Simulation summary

PtF2 [P4_2/mnm, tetragonal] by DFT (PBEsol) -> density of states within about 0.2 eV of the Fermi level 0.744 states/eV per atom
Cd2MgS2Se [Imm2, orthorhombic] by PET-OMAD-S (machine-learned potential) -> formation energy -0.84 eV/atom
Al2AsPO8 [I-4, tetragonal] by r²SCAN+rVV10 (remark: doubtful: it includes the strain energy of another functional's geometry) -> formation energy -2.56 eV/atom
Zn2HfSnO6 [R3] by DFT (r2SCAN) -> calculated smallest direct gap 3.355 eV